Relaxed structures from a DFT study of these cases:
- interstitial N in HfSi2 (Cmcm)
- interstitial N next to a vacancy of Hf in HfSi2 (Cmcm)
- off-center N on Si's site in HfSi2 (Cmcm)
- interstitial N next to a vacancy of Si in HfSi2 (Cmcm)

They can include metastable forms and reference structures, such as a clean host or a free molecule. Learned potentials proposed many of the starting structures, and made any amorphous part.

A periodic cell (Hf72NSi144), relaxed in r2SCAN:
217
Lattice="-10.9708 0 10.9216 -10.9708 0 -10.9216 0 -14.5954 10.9216" pbc="T T T"
Hf -10.971 -1.541 -8.19
Si -10.975 -3.651 -6.367
Si -12.801 -0.777 -6.375
Si -9.142 -0.78 -6.371
Si -10.964 -6.494 -4.555
Si -9.141 -3.637 -4.552
Hf -14.628 -1.543 -4.553
Hf -10.973 -1.541 -4.555
Hf -7.314 -1.541 -4.552
Si -12.799 -3.648 -4.543
Si -10.885 -8.035 -2.753
Hf -12.785 -5.747 -2.724
Hf -9.118 -5.738 -2.741
Si -14.628 -3.652 -2.73
Si -10.971 -3.653 -2.736
Si -7.307 -3.643 -2.729
Si -16.453 -0.779 -2.733
Si -12.802 -0.779 -2.733
Si -9.15 -0.783 -2.733
Si -5.486 -0.771 -2.728
Si -10.901 -10.982 -0.91
Hf -9.096 -8.856 -0.91
Hf -12.548 -8.848 -0.91
Si -10.923 -6.511 -0.91
Si -7.301 -6.526 -0.91
Si -14.628 -6.432 -0.91
Si -16.459 -3.64 -0.91
Si -12.796 -3.64 -0.91
Si -9.135 -3.639 -0.91
Si -5.484 -3.639 -0.91
Hf -18.28 -1.546 -0.91
Hf -14.628 -1.547 -0.91
Hf -10.976 -1.546 -0.91
Hf -7.315 -1.537 -0.91
Hf -3.657 -1.539 -0.91
Si -14.628 -8.183 0.729
Hf -10.941 -13.074 0.916
Si -12.722 -10.986 0.919
Si -9.104 -10.959 0.92
Si -7.292 -8.064 0.919
Si -10.885 -8.035 0.932
Hf -16.471 -5.747 0.904
Hf -12.785 -5.747 0.904
Hf -9.118 -5.738 0.921
Hf -5.478 -5.747 0.914
Si -18.285 -3.653 0.916
Si -14.628 -3.652 0.91
Si -10.971 -3.653 0.916
Si -7.307 -3.643 0.909
Si -3.657 -3.647 0.911
Si -20.105 -0.783 0.913
Si -16.453 -0.779 0.913
Si -12.802 -0.779 0.913
Si -9.15 -0.783 0.913
Si -5.486 -0.771 0.907
Si -1.828 -0.771 0.907
Si -12.795 -13.818 2.727
Si -9.131 -13.826 2.735
Si -14.628 -10.941 2.721
Si -10.955 -10.944 2.727
Si -7.299 -10.947 2.739
Hf -16.448 -8.839 2.665
Hf -12.807 -8.839 2.665
Hf -9.115 -8.841 2.747
Si -14.628 -6.558 2.686
Si -18.292 -6.494 2.735
Si -10.964 -6.494 2.735
Si -7.302 -6.523 2.742
Si -3.657 -6.529 2.738
Si -20.114 -3.637 2.732
Si -16.456 -3.648 2.723
Si -12.799 -3.648 2.723
Si -9.141 -3.637 2.732
Si -5.482 -3.642 2.735
Si -1.831 -3.642 2.735
Hf -18.282 -1.541 2.734
Hf -14.628 -1.543 2.733
Hf -10.973 -1.541 2.734
Hf -7.314 -1.541 2.731
Hf -3.657 -1.538 2.728
Hf -5.474 -8.84 2.752
Hf -14.628 -13.052 4.548
Hf -10.972 -13.052 4.545
Si -16.45 -10.945 4.529
Si -12.805 -10.945 4.529
Si -18.273 -8.07 4.531
Si -14.628 -8.064 4.515
Si -10.983 -8.07 4.531
Hf -16.443 -5.753 4.542
Hf -12.812 -5.753 4.542
Si -18.28 -3.651 4.547
Si -10.975 -3.651 4.547
Si -14.628 -3.65 4.549
Si -5.484 -0.777 4.547
Hf -7.312 -13.052 4.557
Si -9.142 -10.956 4.551
Si -5.48 -10.945 4.573
Si -7.302 -8.07 4.571
Si -3.657 -8.064 4.586
Hf -20.113 -5.752 4.551
Hf -9.142 -5.752 4.551
Hf -5.472 -5.753 4.559
Hf -1.842 -5.753 4.559
Si -7.31 -3.651 4.554
Si -3.657 -3.65 4.552
Si -16.455 -0.777 4.555
Si -12.801 -0.777 4.555
Si -9.142 -0.78 4.551
Hf -16.445 -8.84 6.349
Hf -12.81 -8.84 6.349
Si -16.452 -13.825 6.365
Si -12.803 -13.825 6.365
Si -9.154 -13.826 6.366
Si -5.49 -13.818 6.374
Si -18.27 -10.947 6.362
Si -14.628 -10.947 6.362
Si -10.985 -10.947 6.362
Si -7.33 -10.944 6.374
Si -3.657 -10.941 6.381
Hf -20.086 -8.841 6.354
Hf -9.17 -8.841 6.354
Hf -5.478 -8.839 6.437
Hf -1.836 -8.839 6.437
Si -3.657 -6.558 6.415
Si -18.273 -6.523 6.359
Si -14.628 -6.529 6.363
Si -10.982 -6.523 6.359
Si -7.321 -6.494 6.367
Si -16.453 -3.642 6.367
Si -12.802 -3.642 6.367
Si -9.143 -3.637 6.37
Si -5.485 -3.648 6.378
Hf -14.628 -1.538 6.373
Hf -10.971 -1.541 6.37
Hf -7.311 -1.541 6.367
Hf -18.268 -13.06 8.186
Hf -14.628 -13.056 8.188
Hf -10.987 -13.06 8.186
Hf -7.343 -13.074 8.186
Hf -3.657 -13.033 8.189
Si -20.075 -10.959 8.181
Si -16.445 -10.952 8.185
Si -12.81 -10.952 8.185
Si -9.18 -10.959 8.181
Si -5.563 -10.986 8.182
Si -1.751 -10.986 8.182
Si -18.263 -8.064 8.182
Si -14.628 -8.07 8.185
Si -10.993 -8.064 8.182
Si -7.399 -8.035 8.169
Hf -16.449 -5.747 8.187
Hf -12.806 -5.747 8.187
Hf -9.167 -5.738 8.181
Hf -5.5 -5.747 8.197
Si -7.314 -3.653 8.185
Si -14.628 -3.647 8.191
Si -10.978 -3.643 8.192
Si -12.799 -0.771 8.194
Si -9.135 -0.783 8.188
Si -3.657 -8.183 8.373
Si -20.091 -13.833 10.012
Si -16.449 -13.831 10.012
Si -12.807 -13.831 10.012
Si -9.165 -13.833 10.012
Si -5.494 -13.811 10.012
Si -1.82 -13.811 10.012
Si -3.657 -11.081 10.012
Si -18.257 -10.957 10.012
Si -10.998 -10.957 10.012
Si -7.383 -10.982 10.012
Si -14.628 -10.948 10.012
N -3.657 -9.328 10.012
Hf -9.188 -8.856 10.012
Hf -16.448 -8.843 10.012
Hf -12.808 -8.843 10.012
Hf -5.737 -8.848 10.012
Si -14.628 -6.526 10.012
Si -10.984 -6.526 10.012
Si -7.362 -6.511 10.012
Si -12.801 -3.639 10.012
Si -9.149 -3.639 10.012
Hf -10.97 -1.537 10.012
Hf -18.268 -13.06 11.837
Hf -14.628 -13.056 11.835
Hf -10.987 -13.06 11.837
Hf -7.343 -13.074 11.837
Hf -3.657 -13.033 11.834
Si -16.445 -10.952 11.838
Si -12.81 -10.952 11.838
Si -9.18 -10.959 11.842
Si -5.563 -10.986 11.841
Si -14.628 -8.07 11.838
Si -10.993 -8.064 11.841
Hf -12.806 -5.747 11.836
Hf -9.167 -5.738 11.842
Si -10.978 -3.643 11.831
Si -7.399 -8.035 11.854
Si -5.49 -13.818 13.649
Si -7.33 -10.944 13.649
Si -16.452 -13.825 13.658
Si -12.803 -13.825 13.658
Si -9.154 -13.826 13.657
Si -14.628 -10.947 13.661
Si -10.985 -10.947 13.661
Hf -12.81 -8.84 13.674
Hf -9.17 -8.841 13.669
Si -10.982 -6.523 13.664
Hf -14.628 -13.052 15.475
Hf -10.972 -13.052 15.479
Hf -7.312 -13.052 15.466
Si -9.142 -10.956 15.472
Si -12.805 -10.945 15.494
Si -10.983 -8.07 15.492
Si -12.795 -13.818 17.296
Si -9.131 -13.826 17.288
Si -10.955 -10.944 17.296
Hf -10.941 -13.074 19.107

A periodic cell (Hf72NSi144), relaxed in r2SCAN:
217
Lattice="-10.9708 0 10.9216 -10.9708 0 -10.9216 0 -14.5954 10.9216" pbc="T T T"
Hf -10.979 -1.543 -8.201
Si -10.97 -3.653 -6.374
Si -12.792 -0.793 -6.352
Si -9.151 -0.778 -6.377
Si -10.968 -6.518 -4.556
Si -9.148 -3.652 -4.553
Si -12.798 -3.648 -4.551
Hf -7.323 -1.562 -4.564
Hf -14.627 -1.546 -4.544
Hf -10.969 -1.548 -4.547
Si -10.968 -8.074 -2.74
Hf -12.799 -5.757 -2.732
Hf -9.144 -5.758 -2.731
Si -14.627 -3.655 -2.729
Si -10.972 -3.657 -2.729
Si -7.318 -3.66 -2.734
Si -16.458 -0.778 -2.723
Si -12.797 -0.775 -2.724
Si -9.139 -0.775 -2.731
Si -5.499 -0.81 -2.745
Si -10.962 -10.94 -0.91
Hf -12.787 -8.859 -0.91
Hf -9.139 -8.835 -0.91
Si -14.624 -6.527 -0.91
Si -10.972 -6.528 -0.91
Si -7.316 -6.52 -0.91
Si -9.146 -3.652 -0.91
Si -5.489 -3.651 -0.91
Si -16.458 -3.646 -0.91
Si -12.799 -3.648 -0.91
Hf -7.327 -1.561 -0.91
Hf -3.662 -1.555 -0.91
Hf -18.286 -1.545 -0.91
Hf -14.628 -1.545 -0.91
Hf -10.969 -1.547 -0.91
Hf -10.986 -13.038 0.914
Si -9.147 -10.945 0.909
Si -14.618 -8.074 0.919
Si -10.968 -8.074 0.919
Si -7.316 -8.068 0.909
Hf -16.452 -5.758 0.909
Hf -12.799 -5.757 0.911
Hf -9.144 -5.758 0.911
Hf -5.487 -5.754 0.91
Si -18.287 -3.658 0.906
Si -14.627 -3.655 0.909
Si -10.972 -3.657 0.909
Si -7.318 -3.66 0.914
Si -3.654 -3.653 0.91
Si -20.119 -0.777 0.909
Si -16.458 -0.778 0.903
Si -12.797 -0.775 0.904
Si -9.139 -0.775 0.91
Si -5.499 -0.81 0.925
Si -1.843 -0.681 0.851
Si -12.756 -10.907 1.013
Si -9.156 -13.825 2.724
Si -7.317 -10.936 2.721
Hf -16.455 -8.835 2.746
Hf -9.139 -8.833 2.734
Hf -5.489 -8.835 2.719
Si -18.282 -6.523 2.728
Si -14.626 -6.521 2.738
Si -10.968 -6.518 2.736
Si -7.314 -6.518 2.731
Si -3.658 -6.516 2.726
Si -9.148 -3.652 2.732
Si -20.117 -3.645 2.727
Si -16.458 -3.648 2.727
Si -12.798 -3.648 2.73
Si -5.486 -3.648 2.732
Si -1.827 -3.645 2.725
Hf -7.323 -1.562 2.744
Hf -18.291 -1.548 2.721
Hf -14.627 -1.546 2.724
Hf -10.969 -1.548 2.726
Hf -3.652 -1.542 2.732
Si -12.78 -13.839 2.777
Si -14.629 -10.92 2.773
Si -10.961 -10.93 2.753
Hf -12.788 -8.818 2.767
Hf -7.331 -13.053 4.526
Si -5.495 -10.948 4.523
Si -7.314 -8.068 4.549
Si -3.659 -8.068 4.537
Hf -20.112 -5.755 4.546
Hf -1.827 -5.752 4.547
Si -18.287 -3.659 4.545
Si -3.657 -3.651 4.55
Si -16.467 -0.817 4.523
Si -12.792 -0.793 4.532
Hf -14.633 -13.047 4.578
Hf -10.965 -13.049 4.568
Si -16.465 -10.948 4.578
Si -12.794 -10.945 4.582
Si -9.138 -10.945 4.557
Si -18.285 -8.068 4.552
Si -14.63 -8.068 4.565
Si -10.962 -8.066 4.563
Hf -16.457 -5.754 4.551
Hf -12.798 -5.752 4.555
Hf -9.142 -5.755 4.555
Hf -5.486 -5.754 4.551
Si -14.627 -3.651 4.551
Si -10.97 -3.653 4.554
Si -7.316 -3.659 4.557
Si -9.151 -0.778 4.557
Si -5.496 -0.817 4.578
Si -5.54 -13.873 6.312
Si -3.658 -10.92 6.328
Hf -1.817 -8.818 6.335
Si -16.469 -13.829 6.383
Si -12.794 -13.821 6.383
Si -9.134 -13.824 6.374
Si -18.288 -10.936 6.38
Si -14.629 -10.934 6.387
Si -10.966 -10.939 6.382
Si -7.308 -10.946 6.363
Hf -20.11 -8.833 6.367
Hf -16.46 -8.835 6.382
Hf -12.795 -8.835 6.386
Hf -9.135 -8.842 6.378
Hf -5.485 -8.835 6.355
Si -18.285 -6.518 6.371
Si -14.628 -6.516 6.375
Si -10.968 -6.519 6.377
Si -7.311 -6.523 6.373
Si -3.656 -6.521 6.364
Si -16.456 -3.648 6.369
Si -12.798 -3.645 6.377
Si -9.146 -3.645 6.374
Si -5.487 -3.648 6.375
Hf -14.623 -1.542 6.369
Hf -10.979 -1.543 6.381
Hf -7.32 -1.548 6.381
Hf -3.705 -13.096 7.976
Si -5.49 -10.943 8.149
Si -1.785 -10.907 8.089
Hf -18.298 -13.053 8.198
Hf -14.629 -13.053 8.192
Hf -10.962 -13.057 8.195
Hf -7.288 -13.059 8.199
Si -16.459 -10.951 8.198
Si -12.797 -10.952 8.198
Si -9.133 -10.957 8.195
Si -20.118 -10.945 8.192
Si -18.287 -8.068 8.193
Si -14.628 -8.069 8.195
Si -10.964 -8.072 8.196
Si -7.305 -8.077 8.193
Si -3.647 -8.074 8.182
Hf -16.458 -5.754 8.191
Hf -12.8 -5.761 8.192
Hf -9.14 -5.757 8.192
Hf -5.481 -5.758 8.192
Si -14.625 -3.653 8.191
Si -10.978 -3.658 8.19
Si -7.316 -3.658 8.196
Si -9.148 -0.777 8.193
Si -12.813 -0.681 8.251
Si -5.456 -13.916 10.012
Si -20.138 -13.825 10.012
Si -16.463 -13.82 10.012
Si -12.796 -13.817 10.012
Si -9.129 -13.822 10.012
Si -1.935 -13.606 10.012
N -3.35 -12.525 10.012
Si -7.317 -10.951 10.012
Si -18.286 -10.938 10.012
Si -14.628 -10.941 10.012
Si -10.968 -10.943 10.012
Si -3.594 -10.824 10.012
Hf -5.47 -8.877 10.012
Hf -16.457 -8.839 10.012
Hf -12.798 -8.84 10.012
Hf -9.14 -8.845 10.012
Si -14.63 -6.519 10.012
Si -10.968 -6.519 10.012
Si -7.308 -6.527 10.012
Si -12.799 -3.652 10.012
Si -9.15 -3.643 10.012
Hf -10.955 -1.571 10.012
Hf -18.298 -13.053 11.825
Hf -14.629 -13.053 11.831
Hf -10.962 -13.057 11.828
Hf -7.288 -13.059 11.824
Si -16.459 -10.951 11.825
Si -12.797 -10.952 11.825
Si -9.133 -10.957 11.828
Si -14.628 -8.069 11.828
Si -10.964 -8.072 11.827
Si -7.305 -8.077 11.83
Hf -12.8 -5.761 11.831
Hf -9.14 -5.757 11.831
Si -10.978 -3.658 11.833
Si -5.49 -10.943 11.874
Hf -3.705 -13.096 12.047
Si -16.469 -13.829 13.64
Si -12.794 -13.821 13.64
Si -9.134 -13.824 13.649
Si -14.629 -10.934 13.636
Si -10.966 -10.939 13.641
Hf -12.795 -8.835 13.637
Hf -9.135 -8.842 13.645
Si -10.968 -6.519 13.646
Si -5.54 -13.873 13.711
Si -7.308 -10.946 13.66
Hf -14.633 -13.047 15.445
Si -12.794 -10.945 15.441
Hf -7.331 -13.053 15.497
Hf -10.965 -13.049 15.455
Si -9.138 -10.945 15.466
Si -10.962 -8.066 15.46
Si -12.78 -13.839 17.246
Si -9.156 -13.825 17.299
Si -10.961 -10.93 17.27
Hf -10.986 -13.038 19.109

A periodic cell (Hf71NSi144), relaxed in r2SCAN:
216
Lattice="-10.9708 0 10.9216 -10.9708 0 -10.9216 0 -14.5954 10.9216" pbc="T T T"
Hf -10.991 -1.544 -8.202
Si -10.977 -3.657 -6.378
Si -12.806 -0.781 -6.358
Si -9.163 -0.77 -6.392
Si -10.978 -6.531 -4.552
Si -9.15 -3.655 -4.556
Si -12.802 -3.649 -4.553
Hf -7.351 -1.561 -4.57
Hf -10.977 -1.55 -4.552
Hf -14.629 -1.546 -4.546
Si -5.537 -0.831 -2.811
Si -10.973 -8.077 -2.731
Hf -12.8 -5.755 -2.73
Hf -9.146 -5.76 -2.731
Si -14.629 -3.655 -2.73
Si -10.97 -3.657 -2.731
Si -7.318 -3.666 -2.741
Si -16.457 -0.772 -2.728
Si -12.8 -0.775 -2.726
Si -9.151 -0.784 -2.737
Si -10.956 -10.911 -0.916
Hf -12.793 -8.825 -0.902
Hf -9.139 -8.835 -0.91
Si -14.628 -6.517 -0.906
Si -10.969 -6.52 -0.908
Si -7.313 -6.522 -0.911
Si -16.461 -3.644 -0.909
Si -12.798 -3.645 -0.909
Si -9.132 -3.64 -0.913
Si -5.483 -3.644 -0.921
Hf -7.314 -1.55 -0.93
Hf -3.659 -1.55 -0.944
Hf -18.289 -1.541 -0.911
Hf -14.629 -1.545 -0.907
Hf -10.97 -1.545 -0.912
Hf -11.052 -13.038 0.86
Si -9.158 -10.958 0.908
Si -14.625 -8.065 0.919
Si -10.964 -8.066 0.917
Si -7.313 -8.073 0.911
Hf -16.458 -5.75 0.912
Hf -9.137 -5.753 0.909
Hf -5.484 -5.759 0.91
Hf -12.796 -5.749 0.913
Si -18.292 -3.651 0.91
Si -10.965 -3.652 0.911
Si -7.306 -3.651 0.902
Si -14.628 -3.649 0.917
Si -3.653 -3.648 0.896
Si -20.127 -0.774 0.912
Si -16.459 -0.778 0.909
Si -12.799 -0.779 0.909
Si -9.133 -0.774 0.906
Si -5.504 -0.711 0.887
Si -1.802 -0.672 0.858
Si -12.797 -10.905 0.954
Si -12.789 -13.85 2.747
Si -9.169 -13.799 2.714
Si -7.314 -10.951 2.737
Si -14.624 -10.919 2.743
Si -10.973 -10.941 2.726
Hf -16.458 -8.829 2.741
Hf -9.139 -8.847 2.733
Hf -5.487 -8.847 2.73
Si -18.288 -6.522 2.729
Si -14.627 -6.512 2.734
Si -10.961 -6.514 2.734
Si -7.31 -6.528 2.732
Si -3.658 -6.532 2.733
Si -20.122 -3.644 2.726
Si -16.458 -3.639 2.732
Si -12.798 -3.639 2.733
Si -9.134 -3.643 2.728
Si -5.478 -3.643 2.721
Si -1.834 -3.647 2.722
Hf -18.289 -1.541 2.728
Hf -14.629 -1.534 2.741
Hf -10.967 -1.542 2.723
Hf -7.303 -1.543 2.718
Hf -3.646 -1.53 2.701
Hf -12.789 -8.812 2.752
Hf -20.119 -5.76 4.547
Hf -16.459 -5.755 4.548
Hf -12.794 -5.753 4.549
Hf -5.482 -5.756 4.55
Hf -1.832 -5.758 4.549
Si -18.289 -3.659 4.542
Si -10.966 -3.651 4.549
Si -7.308 -3.655 4.545
Si -3.656 -3.647 4.539
Si -9.133 -0.78 4.54
Hf -7.31 -13.068 4.556
Hf -14.623 -13.044 4.557
Hf -10.975 -13.047 4.556
Si -9.131 -10.956 4.56
Si -5.482 -10.96 4.551
Si -16.46 -10.943 4.56
Si -12.791 -10.939 4.562
Si -18.289 -8.07 4.553
Si -14.628 -8.064 4.557
Si -10.96 -8.065 4.557
Si -7.305 -8.083 4.555
Si -3.66 -8.091 4.554
Hf -9.133 -5.755 4.552
Si -14.626 -3.645 4.563
Si -5.477 -0.779 4.553
Si -16.472 -0.724 4.577
Si -12.78 -0.733 4.563
Si -16.459 -13.822 6.376
Si -12.797 -13.826 6.379
Si -9.144 -13.838 6.36
Si -7.308 -10.951 6.38
Si -3.662 -11.027 6.43
Si -18.285 -10.94 6.371
Si -14.626 -10.936 6.373
Si -10.968 -10.94 6.373
Hf -5.472 -8.87 6.384
Hf -1.839 -8.858 6.371
Hf -20.114 -8.842 6.371
Hf -16.459 -8.837 6.375
Hf -12.794 -8.836 6.377
Hf -9.139 -8.842 6.373
Si -18.289 -6.519 6.369
Si -14.627 -6.515 6.371
Si -10.964 -6.517 6.372
Si -7.306 -6.536 6.373
Si -3.657 -6.532 6.369
Si -16.459 -3.644 6.366
Si -12.792 -3.642 6.373
Si -9.141 -3.646 6.37
Si -5.485 -3.647 6.369
Hf -14.61 -1.537 6.367
Hf -10.956 -1.543 6.368
Hf -7.307 -1.546 6.366
Si -5.361 -13.76 6.453
Hf -18.299 -13.053 8.198
Hf -10.959 -13.053 8.196
Hf -7.31 -13.06 8.17
Hf -14.628 -13.05 8.193
Si -20.123 -10.951 8.188
Si -16.461 -10.951 8.194
Si -12.794 -10.95 8.194
Si -9.13 -10.951 8.192
Si -5.417 -11.034 8.23
Si -1.877 -10.976 8.204
Si -18.286 -8.07 8.19
Si -14.627 -8.069 8.191
Si -10.967 -8.069 8.192
Si -7.308 -8.089 8.194
Si -3.655 -8.071 8.196
Hf -16.457 -5.761 8.185
Hf -12.796 -5.766 8.187
Hf -9.137 -5.757 8.192
Hf -5.484 -5.755 8.192
Si -14.621 -3.664 8.183
Si -10.973 -3.655 8.186
Si -7.316 -3.654 8.192
Si -9.137 -0.786 8.186
Si -12.767 -0.705 8.197
Si -2.2 -13.031 9.634
N -3.679 -13.891 9.801
Si -5.386 -13.683 9.838
Si -20.161 -13.826 10.005
Si -16.462 -13.821 10.014
Si -12.797 -13.822 10.014
Si -9.114 -13.826 10.005
Si -18.285 -10.941 10.012
Si -14.628 -10.942 10.014
Si -10.969 -10.942 10.012
Si -7.314 -10.928 10.002
Si -3.621 -10.891 10.049
Hf -16.456 -8.841 10.012
Hf -12.798 -8.842 10.013
Hf -9.144 -8.84 10.014
Hf -5.483 -8.84 10.013
Si -14.628 -6.52 10.01
Si -10.969 -6.522 10.012
Si -7.312 -6.53 10.013
Si -12.804 -3.65 10.003
Si -9.155 -3.639 10.01
Hf -10.972 -1.552 10
Hf -18.303 -13.054 11.822
Hf -14.629 -13.052 11.834
Hf -10.957 -13.053 11.824
Hf -7.267 -13.051 11.806
Si -16.463 -10.954 11.83
Si -12.795 -10.954 11.831
Si -9.128 -10.955 11.827
Si -5.475 -10.948 11.846
Si -14.628 -8.074 11.831
Si -10.97 -8.074 11.833
Si -7.314 -8.078 11.834
Hf -12.8 -5.764 11.832
Hf -9.145 -5.755 11.83
Si -10.982 -3.652 11.825
Hf -3.638 -13.04 11.921
Si -16.468 -13.829 13.648
Si -12.791 -13.828 13.646
Si -9.128 -13.81 13.646
Si -7.304 -10.944 13.643
Si -5.491 -13.819 13.673
Si -14.629 -10.944 13.661
Si -10.972 -10.949 13.657
Hf -12.799 -8.846 13.652
Hf -9.143 -8.848 13.653
Si -10.973 -6.526 13.652
Hf -14.629 -13.061 15.458
Hf -10.977 -13.066 15.479
Hf -7.313 -13.047 15.48
Si -12.806 -10.958 15.474
Si -9.151 -10.955 15.476
Si -10.976 -8.081 15.473
Si -12.909 -13.787 17.349
Si -9.145 -13.837 17.286
Si -10.964 -10.95 17.29
Hf -10.987 -13.054 19.092

A periodic cell (Hf71NSi144), relaxed in r2SCAN:
216
Lattice="-10.9708 0 10.9216 -10.9708 0 -10.9216 0 -14.5954 10.9216" pbc="T T T"
Hf -10.981 -1.542 -8.194
Si -10.97 -3.654 -6.372
Si -12.799 -0.789 -6.363
Si -9.143 -0.776 -6.373
Si -10.977 -6.535 -4.551
Si -12.797 -3.651 -4.55
Si -9.134 -3.639 -4.551
Hf -14.624 -1.551 -4.546
Hf -10.969 -1.548 -4.547
Hf -7.316 -1.534 -4.532
Si -10.979 -8.086 -2.735
Hf -12.805 -5.764 -2.734
Hf -9.144 -5.758 -2.732
Si -14.628 -3.661 -2.728
Si -10.97 -3.659 -2.73
Si -7.311 -3.651 -2.728
Si -16.45 -0.776 -2.727
Si -12.8 -0.776 -2.727
Si -9.149 -0.779 -2.73
Si -5.449 -0.647 -2.721
Si -10.969 -10.949 -0.933
Hf -12.792 -8.829 -0.899
Hf -9.143 -8.841 -0.913
Si -14.632 -6.549 -0.915
Si -10.973 -6.53 -0.911
Si -7.314 -6.515 -0.914
Si -16.455 -3.652 -0.909
Si -12.8 -3.651 -0.91
Si -9.137 -3.64 -0.91
Si -5.48 -3.628 -0.918
Hf -18.274 -1.55 -0.904
Hf -14.625 -1.549 -0.905
Hf -10.975 -1.55 -0.911
Hf -7.321 -1.538 -0.925
Hf -3.654 -1.515 -0.905
Si -1.811 -0.65 0.83
Hf -11.015 -13.054 0.863
Si -9.155 -10.961 0.905
Si -12.828 -10.95 0.917
Si -14.636 -8.088 0.912
Si -10.974 -8.076 0.91
Si -7.32 -8.067 0.903
Hf -16.455 -5.758 0.91
Hf -12.801 -5.756 0.909
Hf -9.147 -5.752 0.906
Hf -5.484 -5.748 0.906
Si -18.283 -3.654 0.918
Si -14.627 -3.652 0.922
Si -10.974 -3.654 0.913
Si -7.312 -3.646 0.902
Si -3.652 -3.636 0.894
Si -20.107 -0.787 0.926
Si -16.452 -0.776 0.918
Si -12.802 -0.78 0.913
Si -9.146 -0.785 0.911
Si -5.501 -0.707 0.874
Si -12.779 -13.851 2.739
Si -9.152 -13.807 2.724
Si -10.977 -10.952 2.719
Si -7.327 -10.942 2.721
Hf -16.464 -8.837 2.739
Hf -12.8 -8.836 2.736
Hf -9.149 -8.841 2.723
Hf -5.494 -8.833 2.711
Si -18.283 -6.525 2.729
Si -14.629 -6.525 2.73
Si -10.974 -6.518 2.728
Si -7.317 -6.518 2.725
Si -3.657 -6.521 2.729
Si -20.111 -3.643 2.733
Si -16.451 -3.637 2.739
Si -12.804 -3.64 2.736
Si -9.143 -3.645 2.728
Si -5.478 -3.641 2.722
Si -1.829 -3.64 2.725
Hf -18.273 -1.538 2.743
Hf -10.974 -1.546 2.733
Hf -7.313 -1.55 2.725
Hf -3.643 -1.533 2.709
Si -14.633 -10.932 2.755
Hf -14.63 -1.528 2.755
Si -9.15 -10.949 4.542
Si -5.488 -10.931 4.526
Si -10.975 -8.065 4.549
Si -7.321 -8.073 4.542
Si -3.66 -8.095 4.54
Hf -9.144 -5.752 4.549
Hf -5.487 -5.754 4.546
Hf -1.829 -5.756 4.55
Si -7.313 -3.657 4.545
Si -3.655 -3.65 4.54
Si -9.136 -0.797 4.542
Hf -14.626 -13.057 4.556
Hf -10.97 -13.053 4.552
Hf -7.308 -13.048 4.56
Si -16.458 -10.949 4.56
Si -12.8 -10.949 4.556
Si -18.287 -8.069 4.553
Si -14.63 -8.065 4.554
Hf -20.111 -5.753 4.553
Hf -16.456 -5.748 4.553
Hf -12.801 -5.748 4.551
Si -18.281 -3.644 4.56
Si -14.626 -3.635 4.574
Si -10.972 -3.644 4.559
Si -5.478 -0.8 4.555
Si -16.462 -0.691 4.606
Si -12.78 -0.72 4.582
Si -3.74 -10.981 6.324
Si -16.451 -13.832 6.371
Si -12.798 -13.827 6.372
Si -9.131 -13.828 6.372
Si -18.282 -10.943 6.373
Si -14.627 -10.94 6.374
Si -10.975 -10.939 6.369
Si -7.335 -10.927 6.371
Hf -1.858 -8.897 6.368
Hf -20.113 -8.843 6.366
Hf -16.457 -8.839 6.374
Hf -12.802 -8.837 6.372
Hf -9.156 -8.834 6.366
Hf -5.502 -8.833 6.352
Si -18.284 -6.517 6.371
Si -14.628 -6.512 6.371
Si -10.973 -6.515 6.371
Si -7.317 -6.53 6.367
Si -3.658 -6.544 6.365
Si -5.481 -3.654 6.371
Si -16.452 -3.627 6.382
Si -12.797 -3.628 6.382
Si -9.145 -3.643 6.369
Hf -7.305 -1.554 6.368
Hf -14.611 -1.512 6.377
Hf -10.962 -1.535 6.393
Si -5.344 -13.657 6.457
Si -5.531 -10.985 8.122
Hf -18.278 -13.061 8.194
Hf -14.626 -13.054 8.191
Hf -10.968 -13.052 8.189
Hf -7.31 -13.048 8.198
Si -20.1 -10.957 8.185
Si -16.454 -10.951 8.191
Si -1.709 -10.952 8.173
Si -12.8 -10.949 8.19
Si -9.147 -10.948 8.189
Si -18.287 -8.067 8.19
Si -14.629 -8.063 8.19
Si -10.973 -8.062 8.191
Si -7.318 -8.09 8.189
Si -3.662 -8.101 8.183
Hf -12.801 -5.751 8.191
Hf -9.141 -5.755 8.19
Hf -5.484 -5.763 8.19
Hf -16.453 -5.749 8.19
Si -10.97 -3.653 8.196
Si -7.31 -3.658 8.194
Si -14.621 -3.632 8.196
Si -9.116 -0.799 8.192
Si -12.805 -0.621 8.258
N -2.904 -12.042 8.882
Si -2.207 -13.429 9.758
Si -20.116 -13.849 10.02
Si -16.451 -13.826 10.016
Si -12.8 -13.824 10.014
Si -9.136 -13.832 10.012
Si -5.34 -13.677 9.973
Si -7.337 -10.952 10.017
Si -18.284 -10.943 10.008
Si -14.628 -10.94 10.01
Si -10.976 -10.94 10.01
Hf -5.478 -8.903 9.988
Hf -16.458 -8.838 10.007
Hf -12.8 -8.837 10.008
Hf -9.151 -8.838 10.013
Si -14.628 -6.512 10.009
Si -10.971 -6.514 10.011
Si -7.312 -6.536 10.011
Si -12.795 -3.637 10.008
Si -9.146 -3.644 10.017
Hf -10.942 -1.559 10.009
Si -3.687 -11.017 10.1
Hf -18.29 -13.057 11.829
Hf -14.627 -13.05 11.835
Hf -10.968 -13.054 11.827
Hf -7.319 -13.069 11.836
Si -9.137 -10.951 11.826
Si -16.461 -10.949 11.824
Si -12.798 -10.948 11.823
Si -14.629 -8.064 11.825
Si -10.971 -8.065 11.829
Si -7.307 -8.085 11.826
Hf -12.799 -5.753 11.831
Hf -9.139 -5.757 11.834
Si -10.975 -3.648 11.833
Si -5.515 -10.976 11.862
Hf -3.695 -13.074 11.97
Si -12.791 -13.827 13.647
Si -14.628 -10.931 13.639
Hf -12.797 -8.836 13.638
Hf -9.144 -8.84 13.65
Si -16.46 -13.823 13.656
Si -9.141 -13.824 13.65
Si -5.513 -13.849 13.682
Si -10.975 -10.942 13.653
Si -7.321 -10.942 13.656
Si -10.971 -6.522 13.654
Si -12.786 -10.96 15.447
Hf -10.958 -13.071 15.466
Hf -7.317 -13.055 15.48
Hf -14.615 -13.041 15.454
Si -9.139 -10.949 15.467
Si -10.981 -8.083 15.473
Si -9.12 -13.856 17.284
Si -10.952 -10.982 17.267
Si -12.872 -13.739 17.352
Hf -10.874 -13.089 19.084
